At the HSE06 on r2SCAN+rVV10 geometries level, RP-phase Ca2HfO4 (cell relaxed at zero pressure) (remark: not checked against measurements) shows an energy relative to 1 perovskite CaHfO3 + 1 rock-salt CaO of 197.2 meV per formula unit.